DFT results

Ta2C [P-3m1], Hf atom occupying a Ta lattice site
functional: optB86b-vdW on r2SCAN geometries
remark: not checked against measurements
defect formation energy of dissolved Hf, chemical potentials fixed by bulk Hf and bulk Ta: -0.01 eV

AlMo3 [Pm-3n], Ga atom occupying an Al lattice site, element-rich limits at μ_i = μ_i(pure element) or where a vacancy formation energy reaches zero, other compounds neglected
functional: optB86b-vdW on r2SCAN geometries
remark: not checked against measurements
heat of solution of bulk gallium at the Mo-rich limit: -0.66 eV
heat of solution of bulk gallium at the Al-rich limit: 0.25 eV

RhSi [Pnma], Li atom occupying a Rh lattice site
functional: RPBE on r2SCAN geometries
remark: not checked against measurements
defect formation energy of dissolved Li, chemical potentials fixed by bulk Li and bulk Rh: 1.55 eV

AlRh [Pm-3m], Ar bound to the Al vacancy, Ar coordinated by 8 Rh and 6 Al, vacancy formation energy included, Ar referenced to Ar gas and removed Al to elemental Al
functional: RPBE on rescaled r2SCAN geometries
remark: not checked against measurements
heat of solution without zero-point correction: 8.05 eV
zero-point-corrected dissolution energy (zero-point term from r²SCAN): 8.10 eV

Al2Cu [I4/mcm], Y atom occupying a Cu lattice site, element-rich limits at μ_i = μ_i(pure element) or where a vacancy formation energy reaches zero, other compounds neglected
functional: DFT (r2SCAN)
remark: not checked against measurements
heat of solution of bulk yttrium at the Cu-rich limit: 2.54 eV
heat of solution of bulk yttrium at the Al-rich limit: 2.05 eV

TaN [P-62m], K atom occupying a Ta lattice site, most stable of the symmetry-inequivalent sites, chemical-potential limits from the pure elements or the onset of spontaneous vacancies, other compounds neglected
functional: PBEsol on r2SCAN geometries
remark: not checked against measurements; may not be converged with the cell's size
heat of solution of bulk potassium at the Ta-rich limit: 4.98 eV
heat of solution of bulk potassium at the N-rich limit: 2.29 eV

non-crystalline TiSi2O6, one Ne atom, min.-energy site, 1 cell, d(center–nearest atom) = 3.03 Å in pristine glass, min. contact d(Ne···O) = 3.03 Å
functional: r2SCAN+rVV10
remark: not checked against measurements; a learned potential made the glass
incorporation energy relative to the isolated gas species (negative if bound): -0.15 eV
zero-point correction to the dissolution energy: 0.01 eV

ZrC [Fm-3m], Sn in an interstitial position
functional: PBEsol on r2SCAN geometries
remark: not checked against measurements; it pushes an atom of C off its site
solution energy of Sn relative to bulk Sn: 8.14 eV

interstitial Ir in p-OSG (SiCOH), CH3/Si = 2/3, for q = 0, averaged over cells with only the lowest-energy site of each counted
functional: DD-PBE0 on r2SCAN geometries
remark: not checked against measurements; the glass is a bond-switching model
insertion energy relative to an isolated Ir atom: -1.73 eV

NiSi2 [Fm-3m], Cd atom occupying a Si lattice site, element-rich limits at μ_i = μ_i(pure element) or where a vacancy formation energy reaches zero, other compounds neglected
functional: PBEsol on r2SCAN geometries
remark: not checked against measurements
heat of solution of bulk cadmium at the Ni-rich limit: 0.09 eV
heat of solution of bulk cadmium at the Si-rich limit: 0.77 eV

an extra Ge atom in amorphous SiOₓ with x = 1.5, charge 0, mean over cells' lowest sites
functional: PBEsol on r2SCAN geometries
remark: not checked against measurements; the glass is a bond-switching model
solution energy relative to bulk Ge: 1.86 eV
insertion energy relative to an isolated Ge atom: -2.29 eV

RuSi [Pm-3m], interstitial Cd
functional: optB86b-vdW on r2SCAN geometries
remark: not checked against measurements; it pushes an atom of Si off its site
solution energy of Cd relative to bulk Cd: 7.54 eV

ZrB2 [P6/mmm], vanadium atom occupying a Zr lattice site
functional: PBEsol on r2SCAN geometries
remark: not checked against measurements; may not be converged with the cell's size
defect formation energy of dissolved V, chemical potentials fixed by bulk V and bulk Zr: 1.90 eV

TiC [Fm-3m], Re on Ti's site, rich limits set by the pure elements or spontaneous vacancies, ignoring other compounds
functional: DFT (r2SCAN)
remark: not checked against measurements
heat of solution of bulk rhenium at the Ti-rich limit: 0.72 eV
heat of solution of bulk rhenium at the C-rich limit: -0.08 eV

Ni atom dissolved interstitially in amorphous ZrO2, charge state +2, E_F at midgap, averaged over the lowest-energy site of each cell
functional: DFT (r2SCAN)
remark: not checked against measurements; a learned potential made the glass
solution energy relative to bulk Ni: -0.19 eV
insertion energy relative to an isolated Ni atom: -4.78 eV

Ta4N3 [I4/mmm], interstitial Na, vacancy-ordered rock-salt structure
functional: RPBE on r2SCAN geometries
remark: not checked against measurements
solution energy of Na relative to bulk Na: 8.72 eV

NiSi [Pnma], C bound to the Si vacancy, 5 Ni around C, vacancy creation plus C insertion, diamond and elemental Si reservoirs
functional: RPBE on rescaled r2SCAN geometries
remark: not checked against measurements
heat of solution without zero-point correction: 3.26 eV

non-crystalline Ta3N5, one H2 molecule, min.-energy site, 1 cell, d(center–nearest atom) = 2.31 Å in pristine glass, min. contact d(H···N) = 2.12 Å
functional: r2SCAN on r2SCAN+rVV10 geometries
remark: not checked against measurements; a learned potential made the glass; for the intact gas, which may also react with the glass
incorporation energy relative to the isolated gas species (negative if bound): 0.43 eV

an extra Ga atom in amorphous La2Si2O7, charge 0, mean over cells' lowest sites
functional: r2SCAN+rVV10 on r2SCAN geometries
remark: not checked against measurements; a learned potential made the glass
solution energy relative to bulk Ga: 1.65 eV
insertion energy relative to an isolated Ga atom: -1.39 eV

Ir atom dissolved interstitially in amorphous Nb2O5, charge state -1, E_F at midgap, averaged over the lowest-energy site of each cell
functional: r2SCAN+rVV10 on r2SCAN geometries
remark: not checked against measurements; a learned potential made the glass; the glass settled further in some cells
solution energy relative to bulk Ir: 3.66 eV
insertion energy relative to an isolated Ir atom: -3.91 eV

MoN [Pnma], Cd atom occupying a Mo lattice site
functional: DFT (r2SCAN)
remark: not checked against measurements; the perfect host can distort, which makes this less sure
defect formation energy of dissolved Cd, chemical potentials fixed by bulk Cd and bulk Mo: 3.22 eV

Au atom dissolved interstitially in amorphous Cu50Zr50, largest-void insertion with ionic relaxation, mean of the per-site values
functional: PBEsol on r2SCAN geometries
remark: not checked against measurements; a learned potential made the glass
solution energy relative to bulk Au: -0.68 eV

Hf [P63/mmc], Si on Hf's site
functional: PBEsol on r2SCAN geometries
remark: not checked against measurements
solution energy of Si relative to bulk Si: -0.83 eV

WC [P-6m2], Fe atom occupying a W lattice site, element-rich limits at μ_i = μ_i(pure element) or where a vacancy formation energy reaches zero, other compounds neglected
functional: RPBE on r2SCAN geometries
remark: not checked against measurements
heat of solution of bulk iron at the W-rich limit: 1.96 eV
heat of solution of bulk iron at the C-rich limit: 1.55 eV